Simulation summary

α-aluminium oxide, complex formed by a Hf-for-Al substitution and a F-for-O substitution, q = 0 | DFT (r2SCAN) | O Bader charge (one atom, 3.5 Å from the defect center): -1.67 e | Al Bader charge (one atom, 3.8 Å from the defect center): 2.50 e
perovskite KTaO3 with 1 Nb for Ta in 8 formula units, stress-free, space group R3m, pseudocubic axes a ≤ b ≤ c, single domain at 0 K and fixed strain | DFT (PBEsol) (remark: the same calculation in r2SCAN+rVV10 missed its lab check; functionals disagree on whether it's polar; the soft mode is very sensitive to the pseudopotentials; the cell is polar, so this may be a frozen ferroelectric's response) | lowest eigenvalue of ε(0): 241 | median eigenvalue of the static permittivity tensor εs: 296 | ε_static (largest eigenvalue): 296
splitting of an adsorbed CH species into atomic C and atomic H, both adsorbed on Rh(100) | harmonic transition-state theory on RPBE//rev-vdW-DF2 | log10 of the forward rate constant in s⁻¹ at 200 °C: 6.7 | log10 of the forward rate constant in s⁻¹ at 300 °C: 7.9 | log10 of the forward rate constant in s⁻¹ at 400 °C: 8.7 | common logarithm of the rate constant of the back reaction in s⁻¹ per site, at 300 °C and unit coverages: 5.9
alpha-quartz SiO2 in P3221, N on O's site next to interstitial Li, charge +1, spin 1/2, about C1 symmetry, nucleus: O with 2 Si at 1.59 to 1.62 Å, 2.71 Å from the atom with the most spin | PBEsol on HSE06 geometries | isotropic part of the ¹⁷O hyperfine tensor: -3.78 MHz | ¹⁷O anisotropic hfi parameter (A∥ − a)/2: -5.50 MHz | electric quadrupole interaction constant eQV_zz/h of O-17: -4.76 MHz | net unpaired spin inside the atomic Voronoi polyhedron: 0.032 electrons
HfZrO4 (hafnium zirconate) in Pc, complex formed by a H interstitial defect and a Sc-for-Hf substitution, polar orthorhombic phase, Hf and Zr in alternate (001) planes, charge -1, spin 1/2, about C1 symmetry, nucleus: O with 1 H at 1.00 Å, 1 Sc at 2.16 Å, 1 Zr at 2.24 Å and 1 Hf at 2.28 Å, 3.42 Å from the atom with the most spin | hybrid DFT (HSE06) (remark: this charge is never the stable one) | isotropic part of the ¹⁷O hyperfine tensor: -75.5 MHz | ¹⁷O anisotropic hfi parameter (A∥ − a)/2: -9.93 MHz | electric quadrupole interaction constant eQV_zz/h of O-17: -6.19 MHz | nuclear quadrupole coupling asymmetry η: 0.02 | net unpaired spin inside the atomic Voronoi polyhedron: 0.061 electrons | Ns↑ − Ns↓ in the atom's PAW sphere: 0.008 electrons
N-terminated ε-TaN(10-11) with Zr in place of one N atom 4.8 Å below the surface, relaxed Zr position: off-site | BEEF-vdW on rescaled rev-vdW-DF2 geometries (remark: the same calculation in rev-vdW-DF2 missed its lab check on pure metals; metastable, as a structure with a displaced host atom lies over 1 eV lower) | substitutional energy of Zr in place of N (Zr from bulk Zr, N to NH3 gas − 3/2 H2): 10.41 eV
chlorine-modified silicon (100) (starting surface: clean, p(2×2) asymmetric dimers, amount added: 10.2 atoms/nm²), recoil ejection of Cl from the surface, kick along the outward normal to the Cl atom, which has 1 Cl-Si bond to the surface and is outermost, 1.18 nm² cell at 0 K, one trajectory after a recoil of 3.683 eV, the departing fragment being the kicked atoms with any ligands that hung on them, less any that have broken away | r2SCAN molecular dynamics | retarding force on the leaving fragment at 13.4 fs: 2.01 eV/Å | retarding force on the leaving fragment at 25.2 fs: 2.46 eV/Å | retarding force on the leaving fragment at 46.36 fs: 2.57 eV/Å | retarding force on the leaving fragment at 81.38 fs: -0.60 eV/Å | retarding force on the leaving fragment at 152.93 fs: -0.73 eV/Å | retarding force on the leaving fragment at 220.49 fs: 0.83 eV/Å
reaction Ir(C2H4)2(Cp)* → Ir(cyclo[CCHCHCHCH])(C2H4)2* + H* on Ir(111) precovered with 3.7 NH per nm², supercell area of 1.61 nm² | optB88-vdW//rev-vdW-DF2 (remark: the same calculation in rev-vdW-DF2 missed its lab check on clean surfaces' barriers; the layer has a lower arrangement that the search missed; the layer rearranges into a lower form than its reference; the search may have missed a lower arrangement of the layer) | forward activation barrier from the adsorbed reactant: 0.47 eV
gaseous Ru(C2H5)(PH2)(CO)2 | ωB97X-D3(BJ) | μ: 3.02 D
a free-standing (001) film of 6 cation layers cut from monoclinic (P21/c) ZrO2, 2×1 cell, bare, doped with 1 N for O and 1 F for O per 54 Å² cell, dopants in the second cation layer | LDA on r2SCAN+rVV10 geometries (remark: not checked against measurements) | nitrogen dissolution energy (HF + NH3 in, H2O out): 1.676 eV per N | vacuum-level offset of the doped film minus that of the undoped film (dopant-side face relative to the opposite face): -0.01 eV
Re on Ti's site in amorphous Ru50Ti50, mean over sites | PBEsol on r2SCAN geometries (remark: not checked against measurements; a learned potential made the glass; only 1 site gave a value) | ΔE_sub, reference: bulk Re, bulk Ti: 1.02 eV
HfO2(-111) (monoclinic phase, bare surface), etch step *OH + *OH → *O + H2O(g) (H2O forming from OH and a neighbouring OH; once the site has reacted with 2 HF), 1.31 nm² supercell | r2SCAN+rVV10 (remark: not checked against measurements; a higher saddle may lie on the way; the initial surface may have a lower form; the reference surface relaxed to a lower form; the saddle covers only a later part of the step) | ΔE‡: 1.75 eV
amorphous In-Zn oxide (In:Zn = 2:1), Zn atom (bonded to 5 O at 1.96 to 2.33 Å), defect-free, quenched sample 8 | LAK on r2SCAN geometries (remark: such values missed their lab check; a learned potential made the glass) | ⁶⁷Zn quadrupolar coupling constant C_Q: -22.1 MHz
zinc-blende gallium(III) arsenide, N interstitial defect, spin magnetic moments of 1 and 0 μB in charge states 0 and -1, respectively | DFT (r2SCAN) (remark: such barriers missed their lab check, and real ones can be far lower) | classical thermal barrier for electron capture from the 1D configuration-coordinate model, starting charge state 0: 0.03 eV | Marcus barrier for electron capture in charge state 0: 0.01 eV | Marcus barrier for hole capture in charge state -1: 0.07 eV
amorphous Ga-Zn oxide (Ga:Zn = 2:1), Ga atom (bonded to 4 O; 2.96 Å from the defect) at interstitial H (charge -1; as a hydroxyl; nearest metals Ga at 2.4 Å, Zn at 2.7 Å, Ga at 2.8 Å, Ga at 3.0 Å and Ga at 3.0 Å) | DFT (r2SCAN) (remark: not checked against measurements; a learned potential made the glass; metals trap two of the electrons; without the cell's charged background, about 0.2 eV higher per unit of positive charge; with the core hole its sign may differ) | Ga 1s binding energy shift without final-state effects, relative to the Ga average in the defect-free film: -0.24 eV | initial-state chemical shift of the Ga 1s XPS binding energy from the same atom's defect-free value: -0.08 eV
freestanding Hf0.5Zr0.5O2 membrane with (001) faces and 6 cation layers, derived from the polar oIII polymorph (Pca2_1), polar axis c, Hf and Zr in alternate planes, 1×2 cell, with 2 × (OH⁻ added on the positive face and H⁺ added on the negative face), doped with 1 Ce for Hf per 53 Å² cell, dopants in the outermost cation layer at the polarization's positive face | one-shot HSE06 on r2SCAN+rVV10 orbitals and geometries (remark: not checked against measurements; sensitive to the arrangement of H; the k-mesh can miss a band edge) | ionization energy (IE) of the surface toward which the polarization points: 7.60 eV | ionization potential of the negatively polarized surface: 6.59 eV | EA of the positively polarized surface: 3.00 eV | χ (P⁻ surface): 1.99 eV | calculated energy gap (counting any surface states): 4.60 eV
GaP (gallium(III) phosphide) in F-43m, Si_Ga at the P core of the 30° Shockley partial dislocation, Burgers vector 1/6⟨112⟩, line along ⟨110⟩, glide plane (111), core structure: glide set, with its core atoms paired along the line, one defect per 15.4 Å of line | dielectric-dependent r2SCAN hybrid on r2SCAN geometries (remark: the same calculation in r2SCAN missed its lab check in Si; the core shifts or is rebuilt, so it depends on the defects' spacing; includes the potential of a charged line, which depends on the cell) | Eb to the dislocation (Eb > 0 attractive), EF at midgap, q_core = -1, q_bulk = +1: 0.47 eV
boundary diffusion of the substitutional-P/Ni-site-vacancy pair along the Σ3 (111) symmetric tilt boundary with [1-10] tilt axis in CsCl-type NiAl | DFT (PBEsol) (remark: not checked against measurements; a path might leave an antisite behind; a lower path may exist) | migration barrier along [1-10]: 2.02 eV | migration barrier along [11-2]: 2.02 eV | migration barrier along the easiest direction, referenced to bulk: 0.06 eV | migration barrier in the easiest direction minus the bulk's, plus the segregation energy: -1.36 eV
NH2/NH-terminated β-Si3N4(0001) (6.0 and 6.0 nm⁻², respectively), etch step (*N)2SiF2 + HF(g) + H2O(g) → (*N)SiF3 + *NH + H2O(g) (HF breaking the Si-N back bond, with H2O as the proton's relay; once the site has reacted with 1 HF; the site also has a dative bond to *NH2), 1.50 nm² supercell | rev-vdW-DF2//r2SCAN+rVV10 (remark: not checked against measurements) | reaction energy at infinite separation of both reactants and products: -0.49 eV | reaction energy from the separated reactants to the adsorbed products, before desorption: -0.88 eV
elementary step Cu(hfac)(cod)* → Cu(cyclo[CH2CH2CHCHCH2CHCHCH])(hfac)* + H* on θ-CuAl2(001) (Al termination) precovered with 3.8 C2H5/nm², 1.83 nm² cell, cod: 1,5-cyclooctadiene, hfac: hexafluoroacetylacetonate | RPBE//rev-vdW-DF2 (remark: the surface itself rearranges; the layer rearranges into a higher form than its reference, and a lower one may exist; it binds differently on the clean surface) | ΔΔE_TS (covered − clean, each vs. gas phase): 2.43 eV
bare InP(110), etch step *In + *PH2 + HBr(g) → *In-Br + PH3(g) (HBr turning PH2 into PH3; once the site has reacted with 2 HBr), 1.47 nm² cell | rev-vdW-DF2//r2SCAN+rVV10 (remark: not checked against measurements; a better way to the gas may need less; the reference surface relaxed to a lower form) | energy change on desorption of the gaseous product: 1.02 eV
gas-phase ion-pair formation e⁻ + SbMe2(OiPr) → SbMe(OiPr)⁺ + CH3⁻ + e⁻ | B2GP-PLYP-D3(BJ)//ωB97X-D3(BJ) (remark: not checked against measurements) | minimum energy thermochemically required for the reaction at 0 K: 9.46 eV
single Re atom adsorbed on Cu(110) | transition-state theory on RPBE with r2SCAN+rVV10's prefactor (remark: the same calculation in r2SCAN+rVV10 missed its lab check on barriers; the adatom is metastable, as it's lower once it enters or rearranges the surface; functionals disagree on its spin) | Γ_hop per path in the second easiest direction at 25 °C: 1.7e-13 s⁻¹ | Γ_hop per path in the second easiest direction at 100 °C: 2.1e-08 s⁻¹ | Γ_hop per path in the second easiest direction at 250 °C: 0.013 s⁻¹ | Γ_hop per path in the second easiest direction at 400 °C: 21 s⁻¹
3C-carborundum, Cu-for-Si substitution, spin magnetic moments of 2 and 1 μB in charge states -1 and -2, respectively | DD-r2SCAN (remark: the spin is unsure) | (-1/-2) double acceptor level above the valence band: 2.13 eV | (-1/-2) double acceptor level below the conduction band: 0.47 eV
atomic O on ferromagnetic Ni(100) facets, most favorable site, 1.8 O atoms nm⁻² | rev-vdW-DF2 (remark: this method missed its lab check on pure metals) | energy change on adsorbing one oxygen atom from gaseous H2O, leaving H2 in the gas phase (negative if energy is released): -0.42 eV
SiCl3OH(a) → SiCl2OH(a) + Cl(a) on Si-terminated Mo3Si(110) predosed to a coverage of 11.8 O atoms/nm², supercell area of 1.35 nm² | r2SCAN+rVV10//rev-vdW-DF2 (remark: the same calculation in rev-vdW-DF2 missed its lab check on clean surfaces' barriers; the surface itself rearranges; it may split as it lands; the layer has a lower arrangement that the search missed) | forward activation barrier from the adsorbed reactant: 1.26 eV
isolated Ca atom dissolved in borosilicate glass (B/Si = 4/15), total charge +1, EF halfway between the band edges, sample mean over cells with the metal at each cell's lowest-energy site | DFT (r2SCAN) (remark: not checked against measurements; the glass is a bond-switching model; charge or spin leaves the guest in some cells) | solution energy with respect to elemental bulk Ca: -0.64 eV | formation energy with μ_Ca set to the energy of an isolated Ca atom: -2.75 eV
amorphous indium gallium zinc oxide with an atomic ratio of In:Ga:Zn = 10:1:1, In atom (bonded to 5 O; 3.12 Å from the defect) at interstitial H (charge -1; as H on metal; nearest metals Zn at 1.9 Å, Ga at 2.0 Å, In at 2.1 Å, In at 3.1 Å and In at 3.1 Å) | LAK on r2SCAN geometries (remark: such values missed their lab check, which had only other elements; a learned potential made the glass; usually not the lowest form at this charge) | C_Q(¹¹⁵In): 282 MHz
wurtzite beryllia in P63mc, complex formed by a Li-for-Be substitution and a F-for-O substitution, ground-state configuration in each charge state | DD-r2SCAN (remark: the pair may not be bound; not checked against measurements) | lowest eigenvalue of the elastic dipole tensor in charge state -2, with the Fermi level at the VBM (positive for lattice expansion): 15.4 eV | second-largest principal value of the elastic dipole tensor Pij at q = -2 with the Fermi level at the valence band edge (positive sign for expansion): 19.2 eV | largest principal value of the elastic dipole tensor in charge state -2 with the Fermi level at the VBM (positive for lattice expansion): 30.5 eV
a bilayer of GaSe-type Ga2SSe (S-Ga-Ga-Se from the bottom) on GaS with its upper layer shifted 5/6 of the cell's long diagonal from AbbA AbbA stacking, sites lettered from the bottom, anions in capitals, strained to a common lattice, AbbA BccB is at 1/3 | r2SCAN+rVV10 (remark: not checked against measurements) | energy referenced to the AbbA BccB configuration: 42.00 meV per unit cell | distance from the top atomic plane of the lower layer to the bottom atomic plane of the upper layer: 3.548 Å | out-of-plane potential difference (top minus bottom, in vacuum): 215.2 mV
wurtzite AlN in P63mc, interstitial N next to interstitial N, charge -1, C1 symmetry, local vibrational mode: the highest of 3 found about its light atoms, mainly a stretch of N-N | HSE06 at r2SCAN's lattice (remark: the defect has a further local mode, which wasn't calculated) | harmonic wavenumber: 1337 cm-1
Ru (ruthenium metal) in P63/mmc, antimony atoms randomly occupying ruthenium lattice sites, 3.1 for every 100 atomic sites of the perfect crystal | DFT (PBEsol) | mass density: 12.6 g cm⁻³ | relative volume difference from the pristine crystal with the same number of sites (uncertain by 0.5 percentage points or more): 1.4 %